Q: What does RPBE against the same mixture relaxed again give for Hf5TaN6 in C2/m, #12 (compare: mixture)?
A: The energy in RPBE above the mixture of its competing phases is 71 meV per atom.

Q: What does RPBE against the same mixture relaxed again give for Ta3Cr3N in Fd-3m, #227 (compare: mixture)?
A: The energy in RPBE above the mixture of its competing phases is -58 meV per atom.

Task: estimate the RPBE against the same mixture relaxed again result for SbTeSe4 in P2/m, #10 (compare: mixture).
Answer: energy in RPBE above the mixture of its competing phases 69 meV per atom

Q: What does RPBE against the same mixture relaxed again give for In6WO12 in R-3 (compare: mixture)?
A: The energy in RPBE above the mixture of its competing phases is 18 meV per atom.